First-principles data

compound; symmetry; case; method; remark; result
orthorhombic Ga₃ZnY₄; Pmm2; -; r2SCAN; -; density of states within about 0.4 eV of the Fermi level 0.809 states/eV per atom
A15 elemental chromium; -; -; MS-PBEl; -; density of states within about 0.4 eV of the Fermi level 0.702 states/eV per atom
tetragonal Au₅MgSr; I-4m2; Pb replacing Mg (Pb_Mg), 1 out of 4; optB88-vdW; -; density of states within about 0.4 eV of the Fermi level 0.331 states/eV per atom
orthorhombic Cu₂CaO₃; Pmmn; -; HSE12s; -; density of states within about 0.4 eV of the Fermi level 0.198 states/eV per atom
orthorhombic Zn₂Pd₅Si; Pbam; -; HSE12s; -; density of states within about 0.4 eV of the Fermi level 0.217 states/eV per atom
tetragonal AlNi₂Ru₄Ti₂Si₃; I4mm; -; LDA; -; density of states within about 0.4 eV of the Fermi level 0.524 states/eV per atom
monoclinic Ni₃Nb₂; C2/m; -; r²SCAN+rVV10; -; density of states within about 0.4 eV of the Fermi level 0.941 states/eV per atom
MAX-phase GaTi₂C; -; Cl replacing C (Cl_C), 1 out of 8; HSE06; -; density of states within about 0.4 eV of the Fermi level 0.315 states/eV per atom
tetragonal CuAg₃; P4/mmm; -; PBEsol; doubtful; density of states within about 0.4 eV of the Fermi level 0.296 states/eV per atom
hexagonal AlInPt₂Mg₄; P-6m2; -; TM; -; density of states within about 0.4 eV of the Fermi level 0.299 states/eV per atom
shandite-type Pb₂Pd₃Se₂; -; neutral Pb self-interstitial (Pbᵢ), cell size N_atoms = 28; HSE06; -; density of states within about 0.4 eV of the Fermi level 0.194 states/eV per atom
cubic Rh₂PdSe₄; Fd-3m; Ru replacing Rh (Ru_Rh), 12.5% Ru substitution; PBEsol; -; density of states within about 0.4 eV of the Fermi level 0.543 states/eV per atom
monoclinic Mo₄TaSi₃; C2/c; neutral Mo on the Ta site (Mo_Ta), cell size N_atoms = 32; r2SCAN; -; density of states within about 0.4 eV of the Fermi level 0.603 states/eV per atom
MgFeC2O6; R-3; Al substituting for Fe, 1 in 4; r²SCAN+rVV10; -; "density of states within about 0.4 eV of the Fermi level 0.111 states/eV per atom; spin polarisation near the Fermi level -99.96 %; net spin moment of the cell 11 μB; largest spin moment on one atom 3.344 μB"
hexagonal Sc₄GaC₂Bi; P-6m2; neutral Bi monovacancy (V_Bi), cell size N_atoms = 32; r2SCAN; -; density of states within about 0.4 eV of the Fermi level 0.368 states/eV per atom
Ti4NbAl11; P4mm; Hf substituting for Nb, 1 in 4; PBEsol; -; density of states within about 0.4 eV of the Fermi level 0.441 states/eV per atom
monoclinic tungsten diphosphide; C2/m; -; optPBE-vdW; -; density of states within about 0.4 eV of the Fermi level 0.330 states/eV per atom
hexagonal Sc₂AsSe; P6₃/mmc; Bi replacing Sc (Bi_Sc), 6.25% Bi substitution; mBEEF; -; density of states within about 0.4 eV of the Fermi level 0.438 states/eV per atom
monoclinic Cu₂Ag₃La₂; C2/m; Pb replacing Ag (Pb_Ag) (11-fold site), 1 out of 12; MS-PBEl; -; density of states within about 0.4 eV of the Fermi level 0.581 states/eV per atom
tetragonal Al₄Nb₂Zr; I4/mmm; -; BEEF-vdW; -; density of states within about 0.4 eV of the Fermi level 0.456 states/eV per atom
tetragonal ZrYAs; P4/nmm; Bi replacing As (Bi_As), 1 out of 8; WC; -; density of states within about 0.4 eV of the Fermi level 0.814 states/eV per atom
WSi; P4/nmm; -; vdW-DF-C09; -; density of states within about 0.4 eV of the Fermi level 0.284 states/eV per atom
Ca2Zn3Ga4Sn; P-4m2; neutral C interstitial, 30-atom cell; BLYP; -; density of states within about 0.4 eV of the Fermi level 0.286 states/eV per atom
rhombohedral Pd₄HfSc₃; R-3m; -; HSE06; -; density of states within about 0.4 eV of the Fermi level 0.520 states/eV per atom